DFT results

formula  symmetry  case  method  result
Ba2 O6 Pb1 Zr1  #123  keeping the Ba<sub>2</sub>ZrTiO<sub>6</sub> lattice  PBE  mean nearest-neighbour distance 2.220 Å; mean distance between the lead site and the 6 closest atoms 2.092 Å
CrFeB  Fmmm  on the lattice of MoFeB  PBE  mean nearest-neighbour distance 2.278 Å; mean distance between the chromium site and the 15 closest atoms 2.655 Å
WSTe  P-3m1  -2.25% biaxial strain in the (0001) plane, other dimensions held  PBE+D3(BJ)  mean nearest-neighbour distance 2.508 Å; min. W–1NN distance 2.409 Å; first-shell W bond distance (max.) 2.706 Å
Ag1 Al3 Cu2  #123  keeping the CoCu<sub>2</sub>Al<sub>3</sub> lattice  PBEsol  mean nearest-neighbour distance 2.494 Å; mean distance between the silver site and the 8 closest atoms 2.634 Å